{"compound": "CuAl2", "space_group": "I4/mcm", "system": "Si-C pair (Si on Cu's site and interstitial C), θ phase structure, 96-site supercell, 5.62 Å apart, sharing no host neighbours, C beside 4 Al", "method": "r2SCAN meta-GGA", "shortest C-Al distance [Å]": 1.96}